compound; case; functional; remark; result
the gas-phase reaction BEt3 + NH3 → BEt2(NH2) + C2H6; -; r²SCAN-D4//PBE0-D3(BJ); "not checked against measurements; the barrier from the reactants' complex may be much higher"; activation enthalpy at 298 K (one step, from separated reactants) 78.2 kJ/mol
gas-phase reaction Ta(OtBu)5 + H2S → Ta(OtBu)4(SH) + tBuOH; -; ωB97M-V//PBE0-D3(BJ); "not checked against measurements; the saddle lies below the separated products; the barrier from the reactants' complex may be much higher"; "activation enthalpy at 298 K (one step, from separated reactants) 4.1 kJ/mol; Gibbs energy of activation at 298 K and 1 bar (one step, from separated reactants) 57 kJ/mol; Gibbs energy of activation at 500 K and 1 bar (one step, from separated reactants) 92 kJ/mol; Gibbs energy of activation at 700 K and 1 bar (one step, from separated reactants) 127 kJ/mol"
gas-phase reaction In(OtBu) → In(OH) + Me2C=CH2; -; ωB97M(2)//PBE0-D3(BJ); not checked against measurements; activation enthalpy at 298 K (one step) 258.4 kJ/mol
the gas-phase reaction HfI4 + SiH(OSiH3)3 → HfHI3 + SiI(OSiH3)3; "second reactant: a molecular model of a hydride; surface modeled: silica"; PW6B95-D3(BJ)//ωB97X-D3(BJ); "not checked against measurements; the saddle lies below the separated products; another of the model's groups binds in the highest saddle, which may lie too low"; activation enthalpy at 298 K (from separated reactants, singlet path) 39.3 kJ/mol
gas-phase reaction SiMe2Cl2 + H2O → SiMe2Cl(OH) + HCl; -; r²SCAN-D4//PBE0-D3(BJ); "not checked against measurements; the barrier from the reactants' complex may be much higher"; activation enthalpy at 298 K (one step, from separated reactants) 57.5 kJ/mol
gas-phase reaction PEt3 → PHEt2 + C2H4; -; ωB97M-V//PBE0-D3(BJ); not checked against measurements; "activation enthalpy at 298 K (one step) 311.2 kJ/mol; Gibbs energy of activation at 298 K and 1 bar (one step) 308 kJ/mol; Gibbs energy of activation at 500 K and 1 bar (one step) 307 kJ/mol; Gibbs energy of activation at 700 K and 1 bar (one step) 305 kJ/mol"
the gas-phase protolysis PtCl2(CO)2 + HCOOH → Pt(HCOO)Cl(CO)2 + HCl; -; PBE0-D3(BJ)//ωB97X-D3(BJ); the same calculation in ωB97M-V missed its lab check on activation energies; activation enthalpy at 298 K (from separated reactants, singlet path) 34.1 kJ/mol
gas-phase reaction PH2(OMe) → PH3 + HCHO; -; ωB97M-V//PBE0-D3(BJ); not checked against measurements; "activation enthalpy at 298 K (one step) 318.6 kJ/mol; Gibbs energy of activation at 298 K and 1 bar (one step) 321 kJ/mol; Gibbs energy of activation at 500 K and 1 bar (one step) 322 kJ/mol; Gibbs energy of activation at 700 K and 1 bar (one step) 323 kJ/mol"
the gas-phase reaction Al(CH3CH(CH3)O)I2 → AlHI2 + CH3C(CH3)O; -; r²SCAN+rVV10//PBE0-D3(BJ); "the same calculation in ωB97M-V missed its lab check on main-group barriers; the saddle lies below the separated products"; activation enthalpy at 298 K (one step) 103.7 kJ/mol
gas-phase reaction cyclo[CH2CH2CH2CH2CH2CH2CH2CH2] → cyclo[CH2CH2CH2CH2CH2CH2CHCH] + H2; -; RPBE//PBE0-D3(BJ); the same calculation in ωB97M-V missed its lab check on main-group barriers; activation enthalpy at 298 K (one step) 435.5 kJ/mol
gas-phase reaction Ta(NEt)(OiPr)3 → Ta(NEt)(OH)(OiPr)2 + propene; -; CCSD(T)//PBE0-D3(BJ); not checked against measurements; activation enthalpy at 298 K (one step) 259.6 kJ/mol
gas-phase reaction SiMe3(NEt2) + H2O → SiMe2(NEt2)(OH) + CH4; -; PBE0-D3(BJ); "not checked against measurements; the barrier from the reactants' complex may be much higher"; "activation enthalpy at 298 K (one step, from separated reactants) 177.4 kJ/mol; activation entropy at 298 K and 1 bar (one step, from separated reactants) -177 J/(mol K)"
bimolecular gas-phase abstraction step Cl + AlH(CH₃)₂ → AlH(CH₂)(CH₃) + HCl; -; PBE0-D3(BJ)//ωB97X-D3(BJ); "the same calculation in ωB97M-V missed its lab check on activation energies; the saddle lies below the separated products"; activation enthalpy at 298 K (from separated reactants, doublet path) -52.2 kJ/mol
gas-phase reaction HfCl4 + NH3 → HfCl3(NH2) + HCl; -; CCSD(T)//PBE0-D3(BJ); "not checked against measurements; the saddle lies below the separated products; the barrier from the reactants' complex may be much higher"; activation enthalpy at 298 K (one step, from separated reactants) 73.0 kJ/mol
bimolecular gas-phase abstraction step H + RuCl₄ → RuCl₃ + HCl; -; PBE0-D3(BJ)//ωB97X-D3(BJ); "the same calculation in ωB97M-V missed its lab check on activation energies; a ground state's spin is unsure; a far lower saddle may exist"; activation enthalpy at 298 K (from separated reactants, quartet path) -170.6 kJ/mol
gas-phase reaction AlH(CH3)2 → AlH(CH2) + CH4; -; PBE0-D3(BJ); the same calculation in ωB97M-V missed its lab check on main-group barriers; "activation enthalpy at 298 K (one step) 309.0 kJ/mol; activation entropy at 298 K and 1 bar (one step) -12 J/(mol K)"